| Crystal | Functional | Remark | Conduction band lineup (second layer measured from the first layer) [eV] |
|---|---|---|---|
| aluminum arsenide–zinc selenide heterointerface, coherently strained to (110)-oriented GaAs | HSE06+SOC | this method failed a lab check: barrier for electrons | -0.180 |